First-principles data

Calculations on an O vacancy with added N near the interface of orthorhombic HfO2(100) on amorphous SiO2 (0.7 Å into the orthorhombic HfO2 from interface 1) with TASK (remark: one site in one model; the defect moves or rebonds away from this site; includes a wider rearrangement of the stack; its depth differs with its charge; the same calculation in HSE06 missed its lab check) yield a (+5/+3) charge transition level above the VBM of orthorhombic HfO2 of 1.51 eV.